{"formula": "bare Ir(100) following sulfur adsorption, 10.2 × 10¹⁴ cm⁻² S added", "case": "simulation cell with a 1.18 nm² cross-section parallel to the surface", "xc": "r²SCAN+rVV10", "⟨q_Bader⟩, added S, CN_Ir = 4 [e]": -0.21, "mean S-Ir bond length for added S bonded to 4 Ir [Å]": 2.369}